Computed values

high-pressure clinoenstatite (MgSiO₃)
functional: HISS
calculated widest band gap in the vicinity of the Fermi level: 7.964 eV
calculated electronic gap between occupied and empty levels: 7.964 eV
lab value: MgSiO3 (enstatite, Pbca): band gap 8.8 eV (300 K, normal-incidence specular reflectance)

tetragonal Nb₂MoWO₁₀ (P-4m2, tetragonal)
functional: r2SCAN
ΔHf: -2.48 eV atom⁻¹

rhombohedral HfSn₃S₈ (R-3m, rhombohedral)
functional: PBEsol
remark: doubtful
static relative permittivity: 22.4

orthorhombic WSSe (Pmma, orthorhombic), 2D sheet, 1L
functional: HSE06+D3(BJ)
me*: 0.31 mₑ